{"compound": "CsVMo2O8", "space_group": "P-3m1, No. 164", "method": "r²SCAN", "largest spin moment on one atom [μB]": 1.495}